Calculated properties

SevenNet-0 (machine-learned potential) run on CoAuAl (P3m1) finished: ΔH_f = -0.09 eV atom⁻¹
MEAM (force field) run on MnFe (No. 221), at 10 GPa finished: V/N = 11.4 Å^3/atom